{"compound": "TaWMo2P4 (tantalum tungsten molybdenum phosphide)", "space_group": "Pmm2, #25", "method": "HSE06", "average DOS within approximately ±0.2 eV of the Fermi level [states/eV per atom]": 0.347}
{"compound": "Au2ScBO4", "space_group": "I-4, #82", "method": "optPBE-vdW", "average DOS within approximately ±0.2 eV of the Fermi level [states/eV per atom]": 0.256}
{"compound": "Pt-Cu-Al compound Pt2CuAl", "space_group": "Fm-3m, #225", "method": "GAM", "average DOS within approximately ±0.2 eV of the Fermi level [states/eV per atom]": 0.477, "average vF [10⁵ m/s]": 6.164, "energy relative to the I4/mmm phase [meV/atom]": 21.95}
{"compound": "PdNiSi", "space_group": "P4/nmm", "method": "HSE06", "average DOS within approximately ±0.2 eV of the Fermi level [states/eV per atom]": 0.108, "shear modulus (VRH average) [GPa]": 77.19, "E_Hill [GPa]": 205.5, "stiffness matrix element C11 [GPa]": 251.9, "stiffness matrix element C12 [GPa]": 187.2, "stiffness matrix element C13 [GPa]": 149.8}
{"compound": "NbW2AlN4 (niobium tungsten aluminum nitride)", "space_group": "P3m1, #156", "method": "PBEsol", "average DOS within approximately ±0.2 eV of the Fermi level [states/eV per atom]": 0.437}
{"compound": "hexagonal cobalt(II) sulfide", "method": "mBEEF", "average DOS within approximately ±0.2 eV of the Fermi level [states/eV per atom]": 0.467, "average vF [10⁵ m/s]": 4.328}
{"compound": "Ti3CN2", "space_group": "Cm", "method": "r2SCAN", "average DOS within approximately ±0.2 eV of the Fermi level [states/eV per atom]": 0.738, "orientationally averaged unscreened plasma frequency [eV]": 3.006, "direction-averaged resistivity scaling figure of merit (ρ0λ) [10⁻¹⁶ Ω m²]": 13.82}
{"compound": "Mg4IrPdIn2", "space_group": "P-6m2", "system": "on the lattice of Mg4IrNiIn2", "method": "r2SCAN+rVV10", "average DOS within approximately ±0.2 eV of the Fermi level [states/eV per atom]": 0.470}
{"compound": "Y-Ni-Cu compound YNi3Cu2", "space_group": "P6/mmm, #191", "system": "-0.75% biaxial strain in the (0001) plane", "method": "WC", "average DOS within approximately ±0.2 eV of the Fermi level [states/eV per atom]": 0.674, "strain energy [meV/atom]": 1.752, "mean biaxial stress (tension positive) [GPa]": -2.249}
{"compound": "Sn2PbSi5 (tin lead silicide)", "space_group": "P-42m, #111", "method": "PBEsol+SOC", "average DOS within approximately ±0.2 eV of the Fermi level [states/eV per atom]": 0.027}
{"compound": "Ti-Co-Ir-Al compound TiCoIrAl", "space_group": "Pmmm, #47", "system": "on the lattice of TiCoNiAl", "method": "r2SCAN", "average DOS within approximately ±0.2 eV of the Fermi level [states/eV per atom]": 0.312, "average vF [10⁵ m/s]": 4.379, "spin polarisation in the vicinity of the Fermi level [%]": 82.19, "largest local magnetic moment (spin contribution) [μ_B]": 1.148, "orientationally averaged unscreened plasma frequency [eV]": 4.028, "direction-averaged resistivity scaling figure of merit (ρ0λ) [10⁻¹⁶ Ω m²]": 16.59}
{"compound": "ScTiFe4", "space_group": "F-43m", "method": "optB88-vdW", "remark": "doubtful", "average DOS within approximately ±0.2 eV of the Fermi level [states/eV per atom]": 0.931, "spin polarisation in the vicinity of the Fermi level [%]": 8.05, "largest local magnetic moment (spin contribution) [μ_B]": 1.661}
{"compound": "VSe", "space_group": "P63/mmc", "system": "-1.6% biaxial strain in the (0001) plane", "method": "LDA", "remark": "not the ground state", "average DOS within approximately ±0.2 eV of the Fermi level [states/eV per atom]": 1.300, "average vF [10⁵ m/s]": 2.138, "spin polarisation in the vicinity of the Fermi level [%]": 40.67, "largest local magnetic moment (spin contribution) [μ_B]": 1.633, "strain energy [meV/atom]": 1.979, "mean biaxial stress (tension positive) [GPa]": 0.134}
{"compound": "Mn-Pd compound MnPd7", "space_group": "Fm-3m, #225", "system": "on the lattice of MnFe7", "method": "LDA", "average DOS within approximately ±0.2 eV of the Fermi level [states/eV per atom]": 1.278, "spin polarisation in the vicinity of the Fermi level [%]": 5.50, "largest local magnetic moment (spin contribution) [μ_B]": 3.417}
{"compound": "PtZn2Si", "space_group": "P63/mmc", "method": "HSE06", "average DOS within approximately ±0.2 eV of the Fermi level [states/eV per atom]": 0.162}
{"compound": "Mo-Ni compound Mo3Ni", "space_group": "Pm-3n, #223", "method": "PBEsol", "average DOS within approximately ±0.2 eV of the Fermi level [states/eV per atom]": 1.047, "shear modulus (VRH average) [GPa]": 115.9, "E_Hill [GPa]": 304.3, "stiffness matrix element C11 [GPa]": 511.6, "stiffness matrix element C12 [GPa]": 150.1, "stiffness matrix element C44 [GPa]": 85.42}